Simulation summary

[DFT-r2SCAN] ZnBeS2 (Pmn21), at 600 K: lattice heat conductivity = 8.6 W/m-K, κ_lat without phonon-isotope scattering = 8.8 W/m-K, lattice thermal conductivity at a grain size of 100 nm = 4.6 W/m-K, lattice heat diffusivity = 3.7 mm²/s, volumetric heat capacity at constant volume = 2.33 MJ/(m³ K), C_v-weighted anharmonic phonon linewidth as % of frequency = 1.8